Computed values

r2SCAN shifted to the HSE06 gap gives B1 zinc oxide a direct absorption edge (α = 10 μm⁻¹) of 4.36 eV, a direct contribution to the absorption coefficient at 589 nm of 0.00 per μm and a limiting efficiency of a 0.5-micrometre-thick solar cell based on the direct absorption spectrum of 0.0 %.
r2SCAN predicts that Ce2TaNbN6 (space group No. 14) has an electron occupation of the 4d subshell per niobium atom of 2.7, a niobium 4d band centre (filled states only, valence band top at zero) of -3.75 eV, an electron occupation of the 2p subshell per nitrogen atom of 4.0 and a nitrogen 2p band centre (filled states only, valence band top at zero) of -2.66 eV.
r2SCAN predicts that GaZr5S8 (space group No. 12) has an average partial charge on gallium by Bader partitioning of 0.63 e, an average partial charge on zirconium by Bader partitioning of 1.92 e and an average partial charge on sulfur by Bader partitioning of -1.28 e.
r2SCAN+U gives Co2O(AsO4) (space group No. 58) a ΔHf of -1.31 eV/atom.